At the r2SCAN level, Hf3Nb2Ga3(11-22) surface (P6_3/mcm, hexagonal) shows a work function of 3.95 eV.
At the r2SCAN level, Hf5Al3N(21-30) surface (P6_3/mcm, hexagonal) shows a work function of 4.19 eV.
At the r2SCAN level, the (221) face of atokite (Pd3Sn) shows a work function of 4.53 eV.
At the r2SCAN level, Rh7Pt5(100) surface (C2/m, monoclinic) shows a work function of 5.32 eV.